Calculated properties

Calculations on neutral antisite S on the Mo sublattice (S_Mo) (site 2 of 3) in Mo2STe3 (P-6m2, hexagonal) (cell size N_atoms = 36) with vdW-DF2 (remark: doubtful) yield a M_tot per cell of 0.016 μB.
With TM, we obtain for neutral antisite Ni on the Ge sublattice (Ni_Ge) in Ni3Ge (P6_3/mmc, hexagonal) (cell size N_atoms = 24) (remark: doubtful) a M_tot per cell of 1.982 μB.
With DFT-LDA, we obtain for Sc substituting for Cd (Sc_Cd) in cadmium germanium phosphide chalcopyrite (1 in every 8 substituted) (remark: doubtful) a M_tot per cell of 0.294 μB and a maximum site-projected spin moment of 0.093 μB.
Calculations on Bi substituting for Ca in CsCaHF2 (P4/mmm) (1 in 6) with r2SCAN meta-GGA yield a M_tot per cell of 1 μB.
Calculations on Si substituting for Al (site 2 of 2) in Al4TiGeO10 (Amm2) (12.5% Si) with r2SCAN+rVV10 yield a M_tot per cell of 1 μB and a maximum site-projected spin moment of 0.517 μB.
With r2SCAN meta-GGA, we obtain for Bi substituting for Mo (Bi_Mo) (site 1 of 2) in Mo2VSnS8 (P3m1, trigonal) (1 in every 6 substituted) (remark: doubtful) a M_tot per cell of 3.502 μB.
Calculations on Mn3Al8CdSi (Cm, monoclinic) (two widely spaced dopants) with r2SCAN+rVV10 (remark: doubtful: the moment doesn't fit the electron count, so bands are partly filled on this k-mesh) yield a M_tot per cell of 10.58 μB and a maximum site-projected spin moment of 2.154 μB.
With r2SCAN+rVV10, we obtain for Sb substituting for S (Sb_S) (next to 1 Be and 3 Zn) in BeCdZn2S4 (R3m, rhombohedral) (1 in every 16 substituted) (remark: doubtful: the moment doesn't fit the electron count, so bands are partly filled on this k-mesh) a M_tot per cell of 0.778 μB and a maximum site-projected spin moment of 0.158 μB.
Calculations on a neutral Be vacancy in BeCd3S2Te2 (R3m) (32-atom cell) with DFT (PBEsol) (remark: doubtful) yield a M_tot per cell of 0.222 μB and a maximum site-projected spin moment of 0.043 μB.
Calculations on a neutral vacancy on the Mn sublattice (V_Mn) in dicalcium manganate (Cmce, orthorhombic) (cell size N_atoms = 28) with TASK (remark: not the ground state) yield a M_tot per cell of 9 μB and a maximum site-projected spin moment of 2.947 μB.
Calculations on Fe substituting for Zn (Fe_Zn) (site 3 of 3) in MgZn6O7 (I-4m2, tetragonal) (16.7% Fe-doped) with r2SCAN meta-GGA (remark: doubtful: the moment doesn't fit the electron count, so bands are partly filled on this k-mesh) yield a M_tot per cell of 4.204 μB and a maximum site-projected spin moment of 3.478 μB.
Calculations on MnCd7As16 (C2, monoclinic) (two widely spaced dopants) with r2SCAN+rVV10 yield a M_tot per cell of 10 μB and a maximum site-projected spin moment of 4.519 μB.
Calculations on a neutral vacancy on the Sc sublattice (V_Sc) in ScInGaN3 (Cc, monoclinic) (cell size N_atoms = 36) with r2SCAN+rVV10 yield a M_tot per cell of 3 μB and a maximum site-projected spin moment of 0.671 μB.
With r2SCAN+D3(BJ)-ATM, we obtain for Al substituting for Ge (site 1 of 2) in ZrTiGe2O8 (P2) (1 in 4) a M_tot per cell of 1 μB and a maximum site-projected spin moment of 0.117 μB.
Calculations on Sn substituting for Cr (Sn_Cr) in Cr2InS4 (I4_1/amd, tetragonal) (1 in every 8 substituted) with HSE06 hybrid DFT yield a M_tot per cell of 22.38 μB and a maximum site-projected spin moment of 3.258 μB.
Calculations on P substituting for Se (3-fold site) in Bi2Se3O10 (C2/c) (1 in 6) with DFT (PBEsol) yield a M_tot per cell of 1 μB and a maximum site-projected spin moment of 0.184 μB.
Calculations on Se substituting for Ga (Se_Ga) in chalcopyrite copper gallium sulfide (I-42d, tetragonal) (10% Se-doped) with r2SCAN meta-GGA yield a M_tot per cell of 1 μB and a maximum site-projected spin moment of 0.194 μB.
With DFT (PBEsol), we obtain for Cd substituting for Na (Cd_Na) (site 2 of 2) in Na3LiI4 (Cmmm, orthorhombic) (1 in every 12 substituted) a M_tot per cell of 0.925 μB and a maximum site-projected spin moment of 0.405 μB.
With DFT-LDA, we obtain for a neutral vacancy on the In sublattice (V_In) (site 1 of 4) in In4P3Sb (P1, triclinic) (cell size N_atoms = 32) (remark: doubtful: the moment doesn't fit the electron count, so bands are partly filled on this k-mesh) a M_tot per cell of 0.593 μB and a maximum site-projected spin moment of 0.233 μB.
Calculations on Au substituting for Mg (Au_Mg) in NaMgIrH6 (F-43m, cubic) (1 in every 4 substituted) with MGGAC yield a M_tot per cell of 0.993 μB and a maximum site-projected spin moment of 0.302 μB.
Calculations on a neutral vacancy on the Cs sublattice (V_Cs) in CsCO3 (R-3c, rhombohedral) (cell size N_atoms = 40) with r2SCAN meta-GGA (remark: doubtful: the moment doesn't fit the electron count, so bands are partly filled on this k-mesh) yield a M_tot per cell of 3.265 μB and a maximum site-projected spin moment of 0.246 μB.
Calculations on N substituting for O (N_O) (site 3 of 3) in silica (Ama2, orthorhombic) (1 in every 24 substituted) with r2SCAN+D3(BJ) yield a M_tot per cell of 1 μB and a maximum site-projected spin moment of 0.547 μB.
With rVV10, we obtain for Nb substituting for vanadium (Nb_V) in CaV2O5 (Pmmn, orthorhombic) (25% Nb-doped) (remark: not the ground state; doubtful: the moment doesn't fit the electron count, so bands are partly filled on this k-mesh) a M_tot per cell of 3.188 μB and a maximum site-projected spin moment of 1.146 μB.
With DD-RSH-CAM, we obtain for Se substituting for Cl (Se_Cl) in K2SCl6 (Fm-3m, cubic) (1 in every 24 substituted) a M_tot per cell of 1 μB and a maximum site-projected spin moment of 0.564 μB.